Calculated properties

formula, case, method, remark, Ti 2p3/2 core-level shift with respect to the substrate line [eV]
bare TiN(100), "surface Ti atom (bonded to 5 N, and to Cl of the adsorbate; level with the adsorbate-free surface's top heavy atom; one of 4 alike) beside the adsorbed product of the step TaCl5 → TaCl4* + Cl*, coverage 0.86 per nm²", PBEsol ΔSCF on r2SCAN+rVV10 geometries, "its lab check passed, but had no case like this; the product may have lower forms", 0.07